r²SCAN predicts that VMo6 (R-3m) has a computed bandgap of 0.0 eV.
GW (G0W0 from r²SCAN) predicts that Br substituting for O (BrO) (site 1 of 2) in silica (#182) (1 in 24) has a computed maximum gap around the Fermi energy of 4.150 eV and a computed occupied-unoccupied gap of 3.531 eV. In the lab, undoped SiO2 (amorphous, fused silica) shows a band gap of 9.0 eV (298 K).
PET-MAD-S 1.6 (machine-learned potential) predicts that La4Po3Te (#221) has a V/N of 35 Å^3/atom.
vdW-DF3-opt2 gives the (100) surface of Ni2AuIn2 (P4/mbm) (10.3 Å film) (remark: doubtful: it includes the strain energy of another functional's geometry) a surface energy of 1.5 J/m2.